Calculated properties

Calculations on Rh(Fe) in bcc Fe with RPBE yield a local moment on the solute of 0.7 μB and a change in the total moment from the defect of 0.5 μB.
Calculations on zinc- and tantalum-doped TiO2 anatase (4 Zn and 8 Ta in place of titanium in 12 formula units) (energetically most favorable arrangement found, stress-free cell (P-1)) with r²SCAN+rVV10 (remark: not checked against measurements) yield an effective coordination number of Zn of 5.3, a largest displacement of Zn from its ideal site of 0.12 Å and a largest displacement of O from its ideal site of 0.29 Å.
With transition-state theory on HSE06-D3(BJ)//r²SCAN+rVV10, we obtain for the reaction O-Ni(acac)* + N2H4 → O-Ni(NHNH2)* + Hacac (co-reactant's ligand exchange; following O-H* + Ni(acac)2 → O-Ni(acac)* + Hacac; the grafted Ni is bonded to one O and one OH of the surface) on SiO2(101) surface (α-cristobalite) bearing 4.9 OH/nm² as single silanols (A = 1.63 nm² per surface cell) (remark: r2SCAN+rVV10 missed its lab check on barriers; a spin crossing wasn't calculated; the products lie above the transition state) a log10 of the rate constant of crossing the barrier in s⁻¹ (from the adsorbed state, 300 °C) of 4.2 and a log10 of the rate constant of crossing the barrier in s⁻¹ (from the adsorbed state, 400 °C) of 5.6.
With DD-r²SCAN, we obtain for the (Sc(Al) + Y(Al)) complex in wurtzite AlN (P6_3mc) (lowest formation energy configuration for each q) (remark: not checked against measurements) a lowest principal value of the elastic dipole (positive if it expands the crystal) (charge -1, Fermi level at the valence band top) of 21.6 eV, a middle principal value of the elastic dipole (positive if it expands the crystal) (charge -1, Fermi level at the valence band top) of 34.5 eV and a highest principal value of the elastic dipole (positive if it expands the crystal) (charge -1, Fermi level at the valence band top) of 37.7 eV.
With optB88-vdW//rev-vdW-DF2, we obtain for C2H6(ads) on NiAl(100) with Al termination (remark: the same calculation in rev-vdW-DF2 missed its lab check) an adsorption energy (negative if bound) of -0.23 eV and a formation energy (against CH4(g) and H2(g)) of 0.49 eV.
Calculations on IrF6 + CH3CH2OH → Ir(CH3CH2O)F5 + HF (gas-phase protonolysis) with PW6B95-D3(BJ)//ωB97X-D3(BJ) (remark: the same calculation in ωB97M-V missed its lab check on transition metals' reaction enthalpies; strong spin-orbit coupling is left out) yield a reaction enthalpy at 298 K of -74.3 kJ/mol.
Calculations on the Si(OSiH3)2(SiH3)-H + H2O2 + NH3 reaction in water oxidizing the Si-H bond (cluster model of silicon's native oxide) (3 extra explicit H2O, preassociated etchant at 1 mol/L, multistep oxidation) with ωB97M-V/SMD//B3LYP-D4 (remark: this method missed its lab check; probably too high, as this functional overestimates saddles with a long O-O bond) yield a Gibbs energy barrier at 25 °C (largest rise from the reactants or any minimum reached first) of 82.8 kJ/mol and a log10 of the Eyring rate per bond in s⁻¹ (25 °C, 1 mol/L of preassociated etchant) of -1.7.
With RPBE//rev-vdW-DF2, we obtain for the reaction Ni(dmap)2* → Ni(CH3N(CH3)CHCH(CH3)O)(dmap)* + H* on Ni/Si-terminated NiSi(111) precovered with 3.9 I per nm² (1.54 nm² cell, dmap: 1-dimethylamino-2-propoxide) (remark: the barrier may be far too high, as the path may not begin at the reactant's lowest pose; the layer rearranges into a higher form than its reference, and a lower one may exist; any barrier to entering the layer is left out) an energy of the transition state relative to the gas-phase reactant of 1.84 eV.
With rev-vdW-DF2 on r²SCAN+rVV10 geometries, we obtain for the reaction B-C + HBr → B-Br + H-C of one molecule with one B-C bond in amorphous Si28B24N54C8H10 cell representing SiBCN with 8 at.% H (one representative bond, d(B–C) = 1.55 Å, attacked B bound to 2 N + 1 C, leaving C to 2 B + 2 Si, angles to the bond at C = 99°, 111°, 118°) (remark: the same calculation in r2SCAN+rVV10 missed its lab check on reaction energies; the glass is a bond-switching model; this glass's gap and easiest reactions may be those of defects; the molecule splits at another bond first) a reaction energy (from the free gas and the empty glass, negative if favourable) of 0.86 eV.
Calculations on the band of the Hf-Cl stretch of Cl bonded to Hf (the lower in wavenumber of 2 such; one mode per cell) at the reacting site after the step N-H* + HfCl4 → N-HfCl3* + HCl on aminated monoclinic-phase HfO2(001) surface with 3.8 nm⁻² bridging NH2 plus 3.8 nm⁻² bridging OH (in-plane cell area of 1.1 nm²) with DFT-PBEsol (remark: not checked against measurements; the product may have lower forms; less sure, as it couples to atoms that were held) yield an infrared intensity (per cell, field normal to the surface) of 11 km/mol.
With DFT-r2SCAN, we obtain for an O vacancy holding two H (charge 0) in amorphous In-Zn oxide (In:Zn = 2:1) (remark: not checked against measurements; a learned potential made the glass; with the core hole its sign may differ; some sites aren't minima in HSE06; some sites include a lasting rearrangement of the glass) an initial-state O 1s binding-energy shift (averaged over the O within 4 Å of the defect, relative to the same atoms without it, mean over 8 sites) of 0.00 eV, an initial-state O 1s binding-energy shift (averaged over the O within 4 Å of the defect, relative to the same atoms without it, lowest of 8 sites) of -0.11 eV, an initial-state O 1s binding-energy shift (averaged over the O within 4 Å of the defect, relative to the same atoms without it, highest of 8 sites) of 0.24 eV and a scatter (1σ) of the initial-state O 1s binding-energy shift (among 8 sites, each averaged over the O within 4 Å of the defect, relative to the same atoms without it) of 0.11 eV.
With r²SCAN+rVV10, we obtain for an MFM capacitor at 0 V (ferroelectric: Pca21 Hf0.5Zr0.5O2 (001), both electrodes: Si-terminated CoSi2 (001)) (8 cation planes thick, ordered alloy, fluorite-type CoSi2 strained to fit the film, abrupt single-domain model, polarization counted from cubic fluorite, with 1/2 H added for each outermost cation at its top interface, polarized toward the top interface, at the interface that the polarization points toward) (remark: not checked against measurements; the electrode is strained by up to 5.1%) an areal density of contacts from the film's Hf to the electrode's Si of 15.1 per nm², a shortest length of contacts from the film's Hf to the electrode's Si of 2.85 Å, a mean length of contacts from the film's Hf to the electrode's Si of 3.05 Å, an areal density of contacts from the film's Zr to the electrode's Si of 15.1 per nm², a shortest length of contacts from the film's Zr to the electrode's Si of 2.90 Å and a mean length of contacts from the film's Zr to the electrode's Si of 3.04 Å.
With r²SCAN+rVV10, we obtain for the band of the Si-H stretch of SiH bonded to Ge and two Si (one mode per cell) at the reacting site after the step BH3(g) → BH2* + H* (at two bonded surface atoms (bare Ge and bare Ge)) on otherwise hydrogen-terminated Si(110) surface (in-plane cell area of 1.3 nm²) (remark: the product may have lower forms) a mean length of the stretching bonds of 1.493 Å and a Cartesian force constant between the bond's two atoms (along the bond) of 16.0 eV/Å².
Calculations on zinc- and titanium-codoped wurtzite GaN, with 8.33% and 8.33% of cation sites occupied, respectively ((0001) layer, -2% biaxial strain, one quasi-random Ga40Zn4Ti4N48 structure, lowest polarization-inversion path found with no constraint on the path, 48 formula units) with r²SCAN+rVV10 yield a volume per cation site (at the transition state) of 22.72 Å³, a c/a ratio (at the transition state) of 1.708 and a calculated band gap (at the transition state) of 1.95 eV.
With HSE06 on r²SCAN geometries, we obtain for an O atom (bonded to 3 In and 1 Zn; 2.92 Å from the defect) at an O vacancy holding one H (charge +1; as H on metal; the missing O was bonded to 2 In and 2 Zn; nearest metals Zn at 1.9 Å, In at 2.1 Å, In at 2.2 Å, Zn at 2.3 Å and Zn at 3.0 Å) in In-Zn-O in the amorphous phase (In:Zn at. ratio 1:1) (remark: such values missed their lab check; a learned potential made the glass) a quadrupole coupling C_Q of ¹⁷O of -2.07 MHz.
With binary-encounter-Bethe (BEB) theory on G0W0 levels//ωB97X-D3(BJ), we obtain for gaseous SiMe3(dmae) (name: (2-dimethylaminoethoxy)trimethylsilane) (remark: this method missed its lab check) a peak total electron-impact ionization cross section of 28.9 Å².
With DFT-PBEsol, we obtain for polar orthorhombic HfO2 (space group 29) with cation-site Er at 6.25% and compensating O vacancies on 1.56% of the O sublattice ((111) film, 0% biaxial strain, Hf30Er2O63 SQS cell, homogeneous polarization switching via the tetragonal phase) (remark: not checked against measurements) a switching barrier of 63.8 meV per formula unit, an energy of the reversed state relative to the start, with the dopants left in place of 14.2 meV per formula unit and a spontaneous polarization (half the charge switched along c) of 49.8 μC/cm².
Calculations on a Ga atom (bonded to 5 O; 3.27 Å from the defect) at an O vacancy (charge +2; the missing O was bonded to 3 In and 1 Ga; nearest metals In at 2.0 Å, In at 2.1 Å, Ga at 2.3 Å, In at 2.5 Å and Ga at 3.3 Å) in In-Ga-O in the amorphous phase (In:Ga at. ratio 1:1) with DFT-r2SCAN (remark: such values missed their lab check; a learned potential made the glass) yield a quadrupole coupling C_Q of ⁷¹Ga of -12.4 MHz and a field-gradient asymmetry η of 0.80.
With r²SCAN+rVV10, we obtain for the 8-formula-unit perovskite BaTiO3 cell containing 1 Ca in place of Ti and 1 vacant O site (minimum-energy configuration among those examined, symmetry P1, at zero applied stress) (remark: not checked against measurements; functionals give different space groups) a largest displacement of Ti from its ideal site of 0.34 Å and a largest displacement of Ca from its ideal site of 0.08 Å.
With B3LYP-D4/C-PCM with no outer waters, we obtain for [Hf(C2H3O2)2(OH)3(H2O)]⁻(aq) (pentagonal bipyramidal, singlet, ligand bound by 3 carboxyl O; ligand, in any protonation state: acetate) a highest harmonic wavenumber of 3848 cm-1.
Calculations on the band of the in-plane vibration of H bonded to three Mo (mixed with the up-and-down vibration of H bonded to three Mo; 2 modes per cell) at the reacting site after the step OMe* → H2C=O* + H* (earlier: OMe is adsorbed alone) on adsorbate-free Mo(110) (in-plane cell area of 1.1 nm²) with DFT-PBEsol (remark: such values missed their lab check in r2SCAN+rVV10; the product may have lower forms) yield a harmonic wavenumber (intensity-weighted mean) of 835 cm-1.
Calculations on the protolysis Si(CH3)3(N(CH3)2) + PH3 → CH3N(CH3)Si(CH3)2PH2 + CH4 (gas phase) with transition-state theory with Eckart tunneling on PW6B95-D3(BJ)//ωB97X-D3(BJ) (remark: the same calculation in ωB97M-V missed its lab check on rates) yield a log10 of the rate constant in cm³ molecule⁻¹ s⁻¹ (100 °C, high-pressure limit) of -50.4, a log10 of the rate constant in cm³ molecule⁻¹ s⁻¹ (200 °C, high-pressure limit) of -42.8, a log10 of the rate constant in cm³ molecule⁻¹ s⁻¹ (300 °C, high-pressure limit) of -37.8 and a log10 of the rate constant in cm³ molecule⁻¹ s⁻¹ (400 °C, high-pressure limit) of -34.2.
With HSE06 ΔSCF on r²SCAN+rVV10 geometries, we obtain for a surface C atom (bonded to 3 C, and to Hf of the adsorbate; 0.2 Å above the adsorbate-free surface's top heavy atom) beside intact adsorbed HfCl4 on clean diamond(100)-(2×1) surface with symmetric dimers (adsorbed at a surface density of 0.99 × 10¹⁴ per cm²) (remark: its lab check passed, but had no case like this; a lower magnetic state wasn't used) a core-level C 1s binding energy (from the vacuum level of the adsorbate-free surface, calibrated to one measured line) of 289.60 eV and a core-level C 1s binding-energy shift (relative to the substrate's own line) of -1.40 eV.
Calculations on an O atom (bonded to 4 In; to 3 In without the defect; 3.97 Å from the defect) at interstitial H (charge -1; as a hydroxyl; nearest metals In at 2.4 Å, In at 2.5 Å, In at 2.7 Å, In at 2.9 Å and In at 2.9 Å) in amorphous form of In2O3 with DFT-r2SCAN (remark: not checked against measurements; a learned potential made the glass; it may ionize in a larger cell; metals trap two of the electrons, and in HSE06 such forms are almost never as stable as charge +1; includes a lasting rearrangement of the glass; without the cell's charged background, about 0.2 eV higher per unit of positive charge; with the core hole its sign may differ) yield an initial-state O 1s binding-energy shift (relative to its element's mean in the defect-free film) of 0.29 eV and an initial-state O 1s binding-energy shift (relative to the same atom without the defect) of 0.14 eV.
With DFT-r2SCAN, we obtain for a Ga atom (bonded to 4 O; 3.52 Å from the defect) at an O vacancy with one H 3.6 Å away (charge -1; as H on metal; the missing O was bonded to 1 Ga and 3 Zn; the metals nearest to the vacant site are Zn at 1.2 Å, Ga at 1.6 Å, Zn at 2.4 Å, Ga at 3.0 Å and Ga at 3.5 Å) in amorphous phase of In-Ga-Zn-O with 1:3:2 cation stoichiometry (remark: such values missed their lab check; a learned potential made the glass; metals trap two of the electrons, and in HSE06 such forms are almost never as stable as charge +1) a quadrupole coupling C_Q of ⁷¹Ga of 20.4 MHz and a field-gradient asymmetry η of 0.55.
Calculations on gaseous CFClBr (name: bromochlorofluoromethyl radical) with binary-encounter-Bethe (BEB) theory on G0W0 levels//ωB97X-D3(BJ) (remark: not checked against measurements) yield a total electron-impact ionization cross section at 10 eV of 0.0488 Å², a total electron-impact ionization cross section at 12 eV of 0.257 Å², a total electron-impact ionization cross section at 15 eV of 1.37 Å², a total electron-impact ionization cross section at 20 eV of 3.50 Å², a total electron-impact ionization cross section at 30 eV of 6.64 Å² and a total electron-impact ionization cross section at 50 eV of 9.34 Å².
With rev-vdW-DF2, we obtain for an ordered monolayer of the carboxylic acid C12H24O2 (R-COOH → RCOO* + H*, R = undecyl, H* on a surface anion) on clean GaN(10-10) surface (remark: this kind of calculation missed its lab check) a packing density with the lowest energy per molecule (out of 2.43, 3.04 and 4.06) of 3.04 molecules/nm².
With LAK ΔSCF on r²SCAN geometries, we obtain for an In atom (neighbours O at 2.02, 2.08, 2.18 and 2.49 Å; H at 1.78 Å; nearest metal In at 3.12 Å; 1.78 Å from the defect) at interstitial H (charge -1; as H on metal; nearest metals In at 1.8 Å, In at 2.0 Å, Ga at 2.8 Å, Ga at 2.8 Å and In at 3.2 Å) in amorphous In-Ga oxide (In:Ga = 1:5) (remark: not checked against measurements; a learned potential made the glass; usually not the lowest form at this charge; includes a lasting rearrangement of the glass; without the cell's charged background, about 0.2 eV higher per unit of positive charge) a core-level In 3d binding-energy shift (relative to its element's mean in the defect-free film) of 0.01 eV.
With DFT-PBEsol, we obtain for Pr:Hf0.5Zr0.5O2 in the antipolar Pbca phase, 6.25 cation% Pr, with compensating V_O on 1.56% of O sites (cell and ions relaxed to zero stress, single Hf15Zr15Pr2O63 SQS cell) (remark: not checked against measurements; 4f levels left out) a calculated band gap (counting any defect levels) of 3.54 eV.
Calculations on the (Ca(Y) + Ge(Y)) complex in cubic Y2O3 (charge +1, spin 1/2, on the Y site with 6 O at a mean 2.28 Å and the Y site with 6 O at a mean 2.28 Å, about C1 symmetry, nucleus: Y with 6 O at 2.20 to 2.46 Å, 2.23 Å from the atom with the most spin) with r²SCAN on HSE06 geometries (remark: the isotropic part lacks core polarization) yield an isotropic ⁸⁹Y hyperfine coupling a of 8.61 MHz and an axial ⁸⁹Y hyperfine coupling b (A∥ = a + 2b) of 0.20 MHz.
With PBEsol on r²SCAN geometries, we obtain for a recoiling C atom in SiC (P63mc) (4H polytype, on one of the polytype's inequivalent sites, bonded to 4 Si, 192-atom cell at 0 K, kicked about 3° off [000-1], 3° from pointing at a bonded neighbour, on a line that passes 0.1 Å from the Si atom 1.9 Å ahead, one trajectory after a recoil of 97.2 eV) (remark: not checked against measurements) a potential energy over the perfect crystal's (at the trajectory's highest frame) of 65.69 eV.
Calculations on O_i near the SiO2/Si0.75Ge0.25(001) interface, Si0.75Ge0.25 coherently strained to Si (amorphous SiO2 layer, 2.4 Å away from interface 1, bonded to 2 silicon atom(s) when the charge is 0 and 2 when it is -2) with HISS (remark: one site in one model; shallow levels aren't counted; the defect moves or rebonds away from this site; its depth differs with its charge) yield a stable charge with the Fermi level at the VBM of Si0.75Ge0.25 of 0.00 e and a stable charge with the Fermi level at the CBM of Si0.75Ge0.25 of -2 e.